DFT results

| crystal | symmetry | system | theory | remark | result |
|---|---|---|---|---|---|
| MnSnSb<sub>2</sub>O<sub>8</sub> | Cmmm | - | DFT-r2SCAN | not the ground state | lattice constant a 6.581 Å; lattice constant b 6.852 Å; lattice constant c 6.320 Å |
| La6Bi2AsTe3 | P-1 | neutral Te vacancy (site 1 of 2), 36-atom cell | DFT-r2SCAN | - | density of states within about 0.4 eV of the Fermi level 0.514 states/eV per atom |
| WCo2Pt | I-4m2 | - | SevenNet-l3i5 (machine-learned potential) | - | lowest optical phonon at the zone centre (negative if imaginary) 63.33 cm⁻¹ |
| MgTiO3 | P-1 | (100) surface, 10.0 Å film | sX-LDA | doubtful: it includes the strain energy of another functional's geometry | surface energy 0.91 J/m2 |
| Ti-Cu-Al compound TiCu<sub>2</sub>Al<sub>4</sub> | R3m | (11-20) facet, 7.0 Å thick layer | EAM (force field) | - | surface energy 1.25 J/m2 |
| cesium ytterbium cobalt sulfide (CsYbCoS<sub>3</sub>) | Cmcm | neutral vacancy on the S sublattice (VS) (next to 2 Co), relative to the pure elements, supercell of 36 atoms | SevenNet-l3i5 (machine-learned potential) | - | formation energy 1.22 eV |
| lead cadmium telluride (Pb<sub>4</sub>CdTe<sub>5</sub>) | C2/m | - | r2SCAN-L | doubtful: it includes the strain energy of another functional's geometry | formation energy -0.48 eV/atom |
| Sn<sub>3</sub>Ge<sub>2</sub>S<sub>2</sub>Se<sub>8</sub> | Cm | two-dimensional crystal, 2 ML | sX-LDA | doubtful | electron affinity 5.82 eV |
| TiNb4C4 | I4/m | - | DFT-HSE06 | - | calculated band gap 0.00 eV |
| Hf2ZrVS8 | P2/m | Cl substituting for S (next to 2 Hf and 1 V), 1 in 16 | vdW-DF-cx | doubtful: it includes the strain energy of another functional's geometry | substitution energy -0.85 eV |
| scandium zinc silicide (Sc<sub>3</sub>Zn<sub>4</sub>Si<sub>2</sub>) | P-62m | (10-10) facet, 11.1 Å thick layer | HISS | doubtful: it includes the strain energy of another functional's geometry | surface energy 1.62 J/m2 |
| rubidium lutetium fluoride (Rb<sub>3</sub>LuF<sub>6</sub>) | C2/m | (010) facet, 9.9 Å thick layer | HISS | - | calculated band gap 7.96 eV |